DFT results

MnFeAs (110) surface (F-43m, #216), 5.7 Å film by PBEsol+SOC (remark: doubtful) -> surface energy 1.91 J/m2
Si11C (P-4m2), Ge substituting for Si (site 4 of 6), 1 in 44 by HSE06 -> density of states within about 0.4 eV of the Fermi level 0.021 states/eV per atom